formula	theory	remark	relative enthalpy ΔH of the singlet TS in step 2 of 2 at 298 K (separated reactants as zero) [kJ mol⁻¹]
gas-phase ligand exchange Ir(CH2CHCHCH2)Cp + Al(CH3)3 → Ir(CH2CHCHCH2)(CH3) + Al(CH3)2Cp	PBE0-D3(BJ)//ωB97X-D3(BJ)	not checked against measurements	72.1